Computed values

Cd6TeS5 in Cm by PBEsol+D3 -> orientationally averaged effective hole mass (harmonic average) 0.227 mₑ
Al2AsSbO8 in Cmmm by r²SCAN -> orientationally averaged effective hole mass (harmonic average) 1.336 mₑ
MgCdZn2Se4 in Pmm2 by TASK -> orientationally averaged effective hole mass (harmonic average) 0.501 mₑ
Be3Cd3Se2Te4 in P3m1 by GGA-PBEsol -> orientationally averaged effective hole mass (harmonic average) 0.230 mₑ, shear modulus (VRH average) 17.80 GPa, isotropic Young's modulus in the Voigt–Reuss–Hill (VRH) scheme 47.64 GPa, elastic stiffness constant C11 66.06 GPa, elastic stiffness constant C12 34.75 GPa
Au3TaS3Te in R3m by r²SCAN -> orientationally averaged effective hole mass (harmonic average) 0.494 mₑ
In6P2AsSb3 in P3m1 by HISS (remark: doubtful: the gap is so narrow that the bands may be inverted) -> orientationally averaged effective hole mass (harmonic average) 0.117 mₑ
KAg2Cl3 in Immm by GAM -> orientationally averaged effective hole mass (harmonic average) 1.381 mₑ, shear modulus (VRH average) 6.27 GPa, isotropic Young's modulus in the Voigt–Reuss–Hill (VRH) scheme 17.20 GPa, VRH Poisson's ratio 0.371, polycrystalline longitudinal sound velocity 2.919 km s⁻¹
Sn4PN7 in R3 by HLE17 (remark: doubtful) -> orientationally averaged effective hole mass (harmonic average) 0.622 mₑ
Al2CO (aluminum monoxycarbide) in I-42d by SCAN+rVV10 -> orientationally averaged effective hole mass (harmonic average) 1.297 mₑ, relative energy vs. the R-3m polymorph 30.24 meV atom⁻¹
SrGaAlTe4 in P4/nbm by MS1 -> orientationally averaged effective hole mass (harmonic average) 0.314 mₑ
KNO3 in R3m by GGA-PBEsol (remark: doubtful) -> orientationally averaged effective hole mass (harmonic average) 3.400 mₑ
Sb2InGaS6 in R3 by GGA-PBEsol -> orientationally averaged effective hole mass (harmonic average) 0.600 mₑ, frequency of the highest optical mode at Γ in the computed cell 310.8 cm-1
MgCd2ZnO4 in Cm by r²SCAN -> orientationally averaged effective hole mass (harmonic average) 0.541 mₑ
Mg2LaZnP3 in P63/mmc by r²SCAN -> orientationally averaged effective hole mass (harmonic average) 0.287 mₑ
Mg5Se3Te2 in R3m by GGA-PBEsol -> orientationally averaged effective hole mass (harmonic average) 0.479 mₑ, shear modulus (VRH average) 13.43 GPa, isotropic Young's modulus in the Voigt–Reuss–Hill (VRH) scheme 36.40 GPa, elastic stiffness constant C11 64.14 GPa, elastic stiffness constant C12 32.38 GPa
MgCd3Pb2O8 in R-3m by TASK (remark: doubtful) -> orientationally averaged effective hole mass (harmonic average) 2.259 mₑ
Rb4SSe in R-3m by DFT-LDA (remark: doubtful) -> orientationally averaged effective hole mass (harmonic average) 2.611 mₑ
CaSiGeO5 in C2/c by GGA-PBEsol (remark: doubtful) -> orientationally averaged effective hole mass (harmonic average) 2.872 mₑ
Cu2GaAlSe2S2 in P1 by DFT-LDA -> orientationally averaged effective hole mass (harmonic average) 0.341 mₑ, Cu2GaAlSe4–Cu2GaAlS4 mixing energy (I-4 endmembers as reference) 3.629 meV atom⁻¹
FrCsBr2Cl2 in P-1 by GGA-PBEsol (remark: doubtful) -> orientationally averaged effective hole mass (harmonic average) 2.143 mₑ
Na2YScSe2S2 in P2/m by r²SCAN -> orientationally averaged effective hole mass (harmonic average) 0.490 mₑ, frequency of the highest optical mode at Γ in the computed cell 285.3 cm-1, Na2YScSe4–Na2YScS4 mixing energy (P2/m endmembers as reference) 4.323 meV atom⁻¹
RbAg2H2F in I4/mmm by DFT-LDA -> orientationally averaged effective hole mass (harmonic average) 0.170 mₑ
Mg2VO3 in Immm by GGA-PBEsol -> orientationally averaged effective hole mass (harmonic average) 1.983 mₑ, shear modulus (VRH average) 119.0 GPa, isotropic Young's modulus in the Voigt–Reuss–Hill (VRH) scheme 290.3 GPa, maximum site-projected spin moment 2.059 Bohr magnetons, VRH Poisson's ratio 0.219, polycrystalline longitudinal sound velocity 8.704 km s⁻¹
Te3SeO8 in Ama2 by HSE06+D3(BJ) (remark: doubtful) -> orientationally averaged effective hole mass (harmonic average) 1.231 mₑ